compound & space group & case & functional & remark & ΔE_sub [eV] \\
\hline
Hf2TaS5Te & P3m1 & selenium incorporated on the sulfur sublattice (SeS) (site 4 of 5), 1 in 20 & r²SCAN+D3(BJ) & - & 0.6 \\
alpha-trizinc divanadate & - & gold incorporated on the zinc sublattice (Au_Zn) (site 2 of 2), 1 in 6 & r²SCAN & - & 4.8 \\
Cd2HgZnS4 & Pm & indium incorporated on the mercury sublattice (InHg), 1 in 4 & HSE & - & 0.1 \\
ordered Hf0.5Zr0.5V2 & F-43m & sodium incorporated on the hafnium sublattice (Na_Hf), 1 in 4 & DFT-LDA & doubtful: it includes the strain energy of another functional's geometry & 2.8 \\
Ba4BiSe2 & I41/amd & yttrium incorporated on the barium sublattice (YBa), 1 in 16 & GGA-PBEsol & - & 1.0 \\
Sc4C3 & I-43d & ruthenium incorporated on the scandium sublattice (RuSc), 1 in 16 & SevenNet-0 (machine-learned potential) & - & 0.3 \\
SrGaSi & I41md & Ba substituting for Sr, 1 in 10 & DFT-LDA & doubtful: it includes the strain energy of another functional's geometry & 0.3 \\
In2Al2N3Sb & Pm & oxygen incorporated on the nitrogen sublattice (ON) (site 3 of 6), 1 in 12 & GAM & doubtful: it includes the strain energy of another functional's geometry & -2.8 \\